DFT (r2SCAN) gives the (001) tetragonal TbMgSn surface (space group I4/mmm, No. 139) (Tb-terminated, with Sn beneath) a WF of 3.17 eV.
r²SCAN with HSE06 band edges predicts that Ca on the Ti site in trigonal CaTiTeO6 (space group P312, No. 149) (remark: further charges may be stable) has a 300 K emission peak width (FWHM) for capture of a CBM electron by the -1 charge state of 0.72 eV.
r²SCAN with HSE06 band edges predicts that Si incorporated on the Ga sublattice in cubic GaAl3N4 (space group P-43m, No. 215) (in the growth that favours it most) has a formation energy (charge +1, Fermi level at VBM) of -2.79 eV and a formation energy (charge 0, Fermi level at VBM) of 1.74 eV.
DFT (r2SCAN) gives a neutral O monovacancy in tetragonal Na2Zn2O3 (space group P43212, No. 96) (site 8b at 0.01 0.74 0.59, O-rich) an unrelaxed formation energy E_f of 4.58 eV and a net moment change of 0.0 μ_B.
hybrid DFT (HSE06) predicts that the (100) ReO3-type aluminum fluoride surface (terminated by a half-occupied layer of F, with AlF2 beneath, from the bulk band edges) has an ionization potential (IP) of 13.27 eV.
hybrid DFT (HSE06) gives Ni incorporated on the Mg sublattice in tetragonal MgZnSe2 (space group I-42d, No. 122) an ε(0/-) − Ev of 2.25 eV and an Ec − ε(0/-) of 0.81 eV.
r²SCAN with HSE06 band edges gives N on S's site in CuHg2BS4 (space group I-4) an ε(+/-) − Ev of 0.35 eV and an Ec − ε(+/-) of 0.91 eV.
DFT (r2SCAN) predicts that the (110) surface of CaCu2O4 (space group I41/a) (ending in half a plane of Ca over O, from the bulk band edges) has an ionization potential (IP) of 5.95 eV.